{"compound": "Mo(110) surface with a 1/2 ML (2×1) oxygen overlayer in threefold sites", "system": "surface Mo atom (bonded to O and 10 Mo, and to C of the adsorbate; 1.0 Å below the adsorbate-free surface's top heavy atom) beside intact adsorbed W(CO)6, areal coverage of 0.89 per square nanometer", "method": "r2SCAN on r2SCAN+rVV10 geometries", "remark": "at best metastable, as a reacted form is lower", "Bader charge of Mo (ground state) [e]": 0.64, "Bader charge of Mo (with the core hole, counting its charge) [e]": 0.17}